Simulation summary

Li₂SrSiO₄ (space group P3₁21) by revTPSS (remark: doubtful: it includes the strain energy of another functional's geometry) → E_form -2.73 eV per atom
HfTaCSi (space group R3m) by PBE → E_form -0.56 eV per atom
KZn₂Al₂ (space group I4/mmm) by PET-OMat-S (machine-learned potential) (remark: doubtful: it relaxed to a cell whose proportions differ from the given one's by over 8%) → E_form 0.10 eV per atom
VNb₃S₄Se₄ (space group P3m1) by PBE+D3(BJ) → E_form -0.95 eV per atom
ZrSi₂ (space group I4/mmm) by r2SCAN → E_form -0.35 eV per atom; vs observed: ZrSi2 (C49, Cmcm): formation enthalpy -159 kJ/mol (298 K)
TiAlN₂ (space group P4̄m2) by TPSS (remark: doubtful: it includes the strain energy of another functional's geometry) → E_form -1.22 eV per atom
TaWTiN₃ (space group P6̄) by MACE-MPA-0 (machine-learned potential) → E_form -0.88 eV per atom
AgCuSn₈ (space group C222) by PET-MAD-S 1.6 (machine-learned potential) → E_form 0.14 eV per atom